compound	case	method	remark	result
SiCl/δ-Ni2Si(100), Ni-terminated surface (lattice constants c > a > b)	surface cell area 1.05 nm²	rev-vdW-DF2	not checked against measurements; the surface itself rearranges; at best metastable in rev-vdW-DF2	mean formation energy per adsorbate at 12.4 per nm², referenced to SiH4(g), HCl(g) and H2(g) -1.06 eV
OH-terminated m-HfO2(-111) (terminal OH: 2.3 nm⁻², bridging OH: 2.3 nm⁻²)	C atom (in C6H18N3Zr; bonded to 3 H and N; one of 6 alike) of the adsorbed product of the step O-H* + Zr(NMe2)4 → O-Zr(NMe2)3* + HNMe2, coverage = 0.76/nm2	HSE06 ΔSCF on r2SCAN+rVV10 geometries	its lab check passed, but had no case like this; the product may have lower forms	C 1s core ionization energy (relative to the vacuum level of the surface with no adsorbate, calibrated using one experimental peak) 290.74 eV
gas-phase reaction Ru(PF3)3 → Ru(PF3)2 + PF3	-	ωB97M(2)//PBE0-D3(BJ)	this method missed its lab check; a ground state's spin is unsure	bond dissociation enthalpy at 298 K 163.6 kJ mol⁻¹
one N atom replacing one O atom in a-In2O3	on a fourfold-coordinated O site with In neighbors at 2.15, 2.17, 2.20 and 2.33 Å in the defect-free host	HSE06	a learned potential made the glass; not checked against measurements, and a related check on crystals missed; one site in one model	energy of reaction of ½N2 with the oxygen vacancy of charge 0 to give a filled site of charge -1 (Fermi level at the bottom of the conduction band, negative if energetically favourable) 0.92 eV; energy of reaction of ½N2 with the oxygen vacancy of charge +2 to give a filled site of charge -1 (Fermi level at the bottom of the conduction band, negative if energetically favourable) 1.43 eV
gas-phase HCl activation by RhCl(PF3)2 through oxidative addition to yield RhHCl2(PF3)2	-	transition-state theory with Eckart tunneling on r2SCAN-D4//ωB97X-D3(BJ)	the same calculation in ωB97M-V missed its lab check on rates; overstated, as the saddle lies below the reactants; may be far slower at low pressure	log₁₀ of the rate coefficient in cm³ molecule⁻¹ s⁻¹ at 100 °C in the high-pressure limit -9.5; log₁₀ of the rate coefficient in cm³ molecule⁻¹ s⁻¹ at 200 °C in the high-pressure limit -9.7; log₁₀ of the rate coefficient in cm³ molecule⁻¹ s⁻¹ at 300 °C in the high-pressure limit -10.1; log₁₀ of the rate coefficient in cm³ molecule⁻¹ s⁻¹ at 400 °C in the high-pressure limit -10.5
Pb-substituted m-phase HfO2 (P21/c) with a Pb cation fraction of 6.25% and a compensating O-vacancy fraction of 3.12%	zero pressure, one Hf30Pb2O62 SQS	r2SCAN+rVV10	-	Born effective charge Z* of Pb (average) 3.28 e; Born effective charge Z* of Hf (average) 5.15 e; Born effective charge Z* of O (average) -2.60 e
p(2×1)-O/Mo(110) (0.5 ML, threefold hollow)	intact adsorbed RuO4, coverage = 0.89/nm2	r2SCAN on r2SCAN+rVV10 geometries	partly dissociated, with a bond stretched by over 18%; at best metastable, as a reacted form is lower; a bond of the surface opens	surface work function in the presence of the adsorbate 5.31 eV
substitutional Cl on the O site in amorphous Ga-Zn-O (Ga:Zn = 1:5)	EF = EC, with ½Cl2 and ½O2 as reference states	r²SCAN	a learned potential made the glass; not checked against measurements	standard deviation of the formation energy over sites, charge state +1 0.59 eV
planar-constrained hexagonal h-GaN with 16.7% of the cations replaced by Lu	wz (0001) in-plane lattice, ε∥ = +1%, 1 SQS, Ga40Lu8N48	LDA	not checked against measurements	a lattice parameter 3.270 Å; c-axis lattice parameter 4.881 Å
one Br dopant at a first-layer Pd lattice site of the Pd(111) slab	bromine relaxes away from the ideal site	r2SCAN+rVV10 on rescaled rev-vdW-DF2 geometries	the same calculation in rev-vdW-DF2 missed its lab check on pure metals	substitution energy of Br for Pd (Br referenced to gas-phase HBr minus ½ H2, Pd to solid Pd) -0.73 eV; solute segregation energy (zero at the corresponding site 4.5 Å deep, negative where this site is more stable) -2.34 eV
Σ13 [001](320) symmetric tilt boundary in CsCl-type RuAl	-	RPBE	not checked against measurements; may depend on the cell's size	ideal work of separation 2.97 J m-2
polar orthorhombic (Pca21) HfO2 with La on 6.25% of the cation sites and compensating vacancies on 1.56% of the O sites	(001) film at -3% biaxial strain, one quasi-random Hf30La2O63 cell	r2SCAN+rVV10	not checked against measurements	a lattice parameter 5.106 Å; b-axis length 4.892 Å; c-axis lattice parameter 5.203 Å
CO/CoSi2(111) (Si-terminated)	-	optB88-vdW//rev-vdW-DF2	the same calculation in rev-vdW-DF2 missed its lab check on binding energies	ΔG of adsorption at 200 °C and a pressure of 10 Pa, harmonic adsorbate model -0.27 eV; ΔG of adsorption at 300 °C and a pressure of 10 Pa, harmonic adsorbate model -0.03 eV; ΔG of adsorption at 400 °C and a pressure of 10 Pa, harmonic adsorbate model 0.20 eV
isolated neutral H–Mn atom pair	different orbitals for different spins, lowest state found	scalar-relativistic Hartree-Fock	unlike r2SCAN's	N↑ − N↓ at 1.2 Å separation 6; N↑ − N↓ at 1.3 Å separation 6
HCl on Al/Ni-terminated NiAl(110)	-	r2SCAN+rVV10//rev-vdW-DF2	the same calculation in rev-vdW-DF2 missed its lab check on binding energies	ΔG of adsorption at 200 °C and a pressure of 10 Pa, harmonic adsorbate model 0.70 eV; ΔG of adsorption at 300 °C and a pressure of 10 Pa, harmonic adsorbate model 0.89 eV; ΔG of adsorption at 400 °C and a pressure of 10 Pa, harmonic adsorbate model 1.07 eV
interstitial hydrogen near the 4H-SiC(1-100)/SiO2 interface	2.3 Å into the amorphous SiO2 from interface 1, bonded to 1 O at charge +1, bonded to 1 O at charge -1, Fermi level at the VBM of 4H-SiC, against H2 molecules	HISS	one site in one model; probably a metastable form; the H stays a proton, with its electrons on the stack's own atoms; not checked against measurements	formation energy for a defect charge of 0 0.46 eV; formation energy for a defect charge of -1 2.36 eV
the gas-phase addition OsO4 + Si2H6 → OsO2(SiH3O)2	-	ωB97M-V//ωB97X-D3(BJ)	not checked against measurements	ΔHr(T = 298 K) -319.3 kJ mol⁻¹; ΔrG(100 °C, 1 bar) -268.7 kJ mol⁻¹; ΔrG(200 °C, 1 bar) -253.9 kJ mol⁻¹; ΔrG(300 °C, 1 bar) -239.1 kJ mol⁻¹; ΔrG(400 °C, 1 bar) -224.3 kJ mol⁻¹
a-Al2O3/a-InGaZn4O7 stack	O atom (bonded to 1 H at 0.98 Å, 1 Al at 1.92 Å and 1 Zn at 2.07 Å; bonded to the added H; 0.1 Å into the amorphous InGaZn4O7 from the interface) at C on O's site with added H (charge +4; spin moment 1 μB; 1.6 Å into the amorphous InGaZn4O7 from the interface) in a stack	HSE06 ΔSCF	atoms' shifts narrowly missed their lab check; one small model of the interface; the mean of any spin-split line; includes a wider rearrangement of the stack; a lower structure may be missing	core-level shift (CLS) of O 1s from its mean binding energy inside the pristine (defect-free) amorphous InGaZn4O7 2.50 eV
aqueous cleavage of the Sn-O bond of Sn(OH)3-OSi(OH)3 (a cluster model of a silicate of Sn) by acid hydrolysis with H3O⁺	3 extra explicit H2O, [etchant] = 1 M, hydrolysis pathway	PBE0-D3(BJ)/SMD//B3LYP-D4	this method missed its lab check; the change with temperature is unreliable; the metal has fewer neighbors than in many solids, so may react far more easily than its film; the metal may hold too few waters; ωB97M-V's barriers on metals are below measured ones; forms with a further bridge, which can be much lower, were left out	per-bond log10 TST rate (rate in s⁻¹) for 1 M etchant at T = 80 °C 6.9; per-bond log10 TST rate (rate in s⁻¹) for 1 M etchant at T = 160 °C 7.9
amorphous indium-gallium oxide (2:1 In:Ga)	O atom (bonded to 3 In; 2.55 Å from the defect) at interstitial H (charge -1; as H on metal; nearest metals In at 1.8 Å, In at 2.2 Å, In at 2.5 Å, In at 3.0 Å and In at 3.2 Å)	r²SCAN	such values missed their lab check; a learned potential made the glass; usually not the lowest form at this charge; includes a lasting rearrangement of the glass	C_Q (e²qQ/h) of ¹⁷O -4.94 MHz; asymmetry ηQ of the quadrupole coupling tensor 0.61
layered hexagonal (held flat) AlN with Mg on 25% of the cation sites and Hf on 25% of the cation sites	stress-free, one quasi-random Al24Mg12Hf12N48 cell	r2SCAN+rVV10	-	volume per cation site 22.70 Å³; c/a axial ratio 1.243
a bilayer of MoSSe (S-Mo-Se from the bottom) on WSe2 with its upper layer shifted 5/6 of the cell's long diagonal from AbA AbA stacking	sites lettered from the bottom, anions in capitals, strained to a common lattice, AbA BcB is at 1/3	r2SCAN+rVV10	not checked against measurements	energy measured from that of the AbA BcB registry 49.69 meV per unit cell; spacing of the atomic planes bounding the van der Waals gap 3.525 Å; potential step (top vacuum minus bottom vacuum) 654.5 mV
Al–I bond cleavage in Al(N(CH3)2)I2* yielding Al(N(CH3)2)I* and I* on the Al/Sc termination of Al3Sc(111)	-	harmonic transition-state theory on r2SCAN+rVV10//rev-vdW-DF2	the same calculation in rev-vdW-DF2 missed its lab check on barriers	log10 of the forward rate constant in s⁻¹ at 200 °C 10.8; log10 of the forward rate constant in s⁻¹ at 300 °C 11.1; log10 of the forward rate constant in s⁻¹ at 400 °C 11.3; log10 of the site-normalized backward rate constant in s⁻¹ at unit coverages, 300 °C 9.6; log10 γ at 300 °C, γ = reaction probability per gas-surface collision 0.0
adsorbate-free Pt (111) facet	C atom (in C9H9O3Ru; bonded to 3 C and Ru; one of 2 alike) of the adsorbed product of the step Ru(dmbd)(CO)3 → C9H9O3Ru* + H* (Ru(dmbd)(CO)3 dissociates at a C-H bond of one of the diene's methyls; dmbd = 2,3-dimethylbutadiene), coverage = 0.94/nm2	RPBE ΔSCF on r2SCAN+rVV10 geometries	its lab check passed, but had no case like this; the program warned about the relaxation's electronic state; the product may have lower forms	C 1s binding energy (referenced to the Fermi level, calibrated to one measured line) 284.31 eV
low-cristobalite SiO2 (101) facet terminated by single silanols at 4.9/nm²	Hf atom (in Cl2HHfS; bonded to 2 Cl and S, and to 2 O of the surface) of the adsorbed product of the step O-HfCl3* + H2S → O-HfCl2(SH)* + HCl (earlier: HfCl4 binds at O-H and loses Cl as HCl), coverage = 0.61/nm2	HSE06 ΔSCF on r2SCAN+rVV10 geometries	its lab check passed, but had no case like this; its calibration, in a metal, may not carry over; the product may have lower forms; less sure for a transition metal in a compound	Hf 4f7/2 core ionization energy (relative to the vacuum level of the surface with no adsorbate, calibrated using one experimental peak) 22.99 eV
initially clean Cu(111) after adsorption of 4.6 S atoms per nm²	removal of one surface atom as Cu(g), 0.66 nm² surface cell	r2SCAN+rVV10	not checked against measurements; an upper bound	energy cost of removal at the easiest site found, with any ligands abstracted from the surface 4.72 eV
sapphire (aluminum(III) oxide)	-	r²SCAN	-	phonon cutoff frequency 27.1 THz; directionally averaged slow transverse sound velocity 6.28 km/s; angle-averaged fast transverse acoustic (FTA) wave speed 6.77 km/s; orientation-averaged P-wave velocity VP 11.0 km/s
MoSi2-type Ti2Pd	cell and coordinates from the r²SCAN meta-GGA	r2SCAN + SOC	-	areal ballistic conductance for transport normal to the (001) plane 0.574 ×10¹⁵ S/m²; areal ballistic conductance for transport normal to the (100) plane 0.727 ×10¹⁵ S/m²; areal ballistic conductance for transport normal to the (110) plane 0.708 ×10¹⁵ S/m²; areal ballistic conductance for transport normal to the (101) plane 0.709 ×10¹⁵ S/m²; areal ballistic conductance for transport normal to the (111) plane 0.704 ×10¹⁵ S/m²
polar orthorhombic (Pca21) Hf0.5Zr0.5O2 with Ca on 3.12% of the cation sites and compensating vacancies on 1.56% of the O sites	(111) film at -1% biaxial strain, one quasi-random Zr16Hf15CaO63 cell, uniform polarization reversal through the tetragonal structure	LDA	the same calculation in r2SCAN+rVV10 missed its lab check; real films switch at far lower fields	theoretical intrinsic coercivity from the steepest slope of the polarization-reversal path, forward 8.8 MV/cm; ideal coercive field from the steepest point of the switching energy profile, backward 9.3 MV/cm
amorphous multicomponent oxide with In, Ga and Zn cations in a mole ratio of 5:1:6	Zn atom (bonded to 4 O at 1.91 to 2.06 Å), defect-free, melt-quenched sample 3	r²SCAN	such values missed their lab check; a learned potential made the glass	C_Q (e²qQ/h) of ⁶⁷Zn 33.0 MHz; asymmetry ηQ of the quadrupole coupling tensor 0.34
electron-impact cracking of OCH2CF3 gas to CF3CHO⁺ + H + 2e⁻	parent molecule: 2,2,2-trifluoroethoxyl radical	r2SCAN-D4//ωB97X-D3(BJ)	not checked against measurements	thermochemical onset at 0 K 11.90 eV
H_i in a melt-quenched a-InGaZnO4 model, dT/dt = -3 K/ps during the quench	S5 (168-atom structural model)	DD-PBE0	a learned potential made the glass; not checked against measurements	(+1/-1) CTL below the CBM (minimum-energy site for each charge, hydridic H only at -1) -0.35 eV; CTL (+1/-1) depth from the CBM, most stable site at each charge -0.27 eV